Computed values

titanium thallium antimonide (Ti6TlSb) (Amm2) by r2SCAN meta-GGA -> total magnetic moment per atom 0.00 μB/atom
Mn3GeC (R-3m) by revTPSS -> ΔEf -0.15 eV per atom